crystal, space group, case, theory, remark, result
monoclinic HfO2, P21/c, "(001) surface, 10.3 Å film", DFT (PBEsol), -, surface formation energy 1.68 J m-2
HfZr4N5 (hafnium zirconium nitride), "R-3m, no. 166", "neutral Zr vacancy (V_Zr) (site 1 of 2), 30-site supercell", DFT (PBE), -, average outward relaxation of the first-neighbor shell around the defect 0.089 Å; largest host-atom relaxation distance 0.099 Å
intermetallic Hf2Pd (110) surface, "I4/mmm, no. 139", slab thickness = 11.5 Å, r2SCAN meta-GGA, -, density of states N(E) averaged over approximately EF ± 0.2 eV 0.693 states/eV per atom
intermetallic Nb2WMo2, "Fmm2, no. 42", -, MACE-MPA-0 (machine-learned potential), -, formation energy from the elements -0.04 eV/atom
Bi, -, "(0001) slab, ca. 8 Å thick, outermost bismuth exchanged for tin", DFT (PBEsol), -, mean nearest-neighbour distance 2.959 Å; height difference Δz between the highest and lowest atoms 5.268 Å; nearest-neighbour distance from a substitution site to the rest of the slab 2.959 Å
intermetallic Y4AgHg2In (11-20) surface, "R-3m, no. 166", slab thickness = 7.8 Å, DFT-LDA, -, work function Φ 3.18 eV
Pt3PdSi4 (platinum palladium silicide), "Pm, no. 6", "As atom occupying a Si lattice site (As_Si) (site 3 of 4), 1/16 substitution", DFT (PBEsol), -, cell parameter a 5.592 Å; b-axis lattice constant 3.592 Å; unit-cell parameter c 5.958 Å; average of the 8 shortest interatomic distances from the doping site 2.669 Å; volumetric strain based on volume per atom 1.061 %
intermetallic Co2Ni2AlIn3, "I4mm, no. 107", -, PET-OMat-S (machine-learned potential), -, polycrystalline transverse sound velocity 2.032 km/s; elastic Debye temperature θD 279.1 K
Hf2VTiSi4 (hafnium vanadium titanium silicide), "Pm, no. 6", "W atom occupying a vanadium lattice site (W_V), 1/4 substitution", r2SCAN meta-GGA, -, density of states N(E) averaged over approximately EF ± 0.4 eV 0.434 states/eV per atom
Sn2SSe3, P21/m, "sheet, 1 layer", r²SCAN+D3(BJ), doubtful, CBM depth below vacuum 5.30 eV
HT-clinoenstatite MgSiO3 (001) surface, -, slab thickness = 7.4 Å, PET-OMat-S (machine-learned potential), -, surface formation energy 1.40 J m-2
Sc6FeSb2 (scandium iron antimonide), "P-62m, no. 189", "Sn atom occupying a Sb lattice site (Sn_Sb), 1/6 substitution", DFT (PBEsol), -, cell parameter a 7.561 Å; unit-cell parameter c 3.847 Å; average of the 9 shortest interatomic distances from the doping site 3.006 Å; volumetric strain based on volume per atom 0.198 %
TiAlC2 (titanium aluminum carbide), "R-3m, no. 166", "(10-10)-oriented surface, slab thickness = 4.4 Å", DFT (PBE), -, surface formation energy 2.28 J m-2
Ge2SiN4 (010) surface, "P21/m, no. 11", slab thickness = 4.6 Å, DFT (PBE), -, CBM depth below vacuum 5.50 eV
TiCrC2, R-3m, "Hf substituting for Ti, 1 in 7", DFT (PBEsol), -, density of states N(E) averaged over approximately EF ± 0.4 eV 0.511 states/eV per atom; spin polarization near the Fermi level 6.23 %; net magnetic moment of the simulation cell (spin only) 1.316 Bohr magnetons; largest local spin magnetic moment μ_spin 0.429 Bohr magnetons
NbWS2Te2, "P-6m2, no. 187", "neutral Nb vacancy (V_Nb), 24-atom supercell, elemental reference states", optB88-vdW, doubtful: it includes the strain energy of another functional's geometry, ΔEf 1.33 eV